Simulation summary

Calculations on GaAl₃N₄ in No. 8 with r²SCAN yield an implicit (volume expansion) part of the temperature derivative of the energy gap at 300 K of -0.09 meV/K, a thermal-expansion term of the zero-point band-gap renormalisation of -69 meV and a ΔE_g(300 K) from thermal expansion (incl. zero-point) of -79 meV.
Calculations on ferroelectric orthorhombic ZrO₂ with r²SCAN yield an implicit (volume expansion) part of the temperature derivative of the energy gap at 300 K of -0.03 meV/K, a thermal-expansion term of the zero-point band-gap renormalisation of -14 meV and a ΔE_g(300 K) from thermal expansion (incl. zero-point) of -18 meV.